Computed values

Calculations on the reaction Hf(OiPr)4 → Hf(OiPr)3* + OiPr* (Hf(OiPr)4 = tetraisopropoxohafnium) on OH-terminated amorphous Al₂O₃ (7.2 OH nm⁻²) (in-plane cell area 2.22 nm²) with r²SCAN+rVV10 (remark: one patch of a glass that a learned potential made; other bonds change too; the slab has a lower form) yield a final-state (FS) bond length of the new Hf–O bond of 2.25 Å and a final-state (FS) bond length of the new O–Al bond of 1.74 Å.
Calculations on the reaction O-HfCl3* + HCOOH → O-HfCl2(O2CH)* + HCl (co-reactant's ligand exchange; following O-H* + HfCl4 → O-HfCl3* + HCl; the grafted Hf is bonded to one O and one OH of the surface) on α-cristobalite SiO2(101) with 4.9 single silanols per nm² (1.63 nm² cell) with r²SCAN+rVV10 yield a formed Hf-O bond length in the final state (FS) of 1.98 Å.